Calculated properties

monoclinic Co1 Sb1 Te1 [P2$_1$/c]
functional: r2SCAN
E$_f$: -0.2 eV/atom

orthorhombic Co2 N1 Ni1 [C222$_1$]
functional: r2SCAN
E$_f$: 0.1 eV/atom

RbPd2 [Fd-3m]
functional: r2SCAN
E$_f$: 0.1 eV/atom

rhombohedral Ge1 Sb6 [R$\bar{3}$m]
functional: r2SCAN+rVV10
E$_f$: 0.1 eV/atom

Pd3Ga2Sn4 [P-3m1]
functional: r2SCAN
E$_f$: -0.4 eV/atom

tetragonal Al6 Bi2 Co8 Na1 [P4/mmm]
functional: r2SCAN
E$_f$: -0.3 eV/atom

monoclinic S4 Se1 Sn1 Ta2 [P2$_1$/c]
functional: r2SCAN+rVV10
E$_f$: -1.0 eV/atom

monoclinic O9 V4 [C2/m]
functional: r2SCAN+U+rVV10
E$_f$: -2.3 eV/atom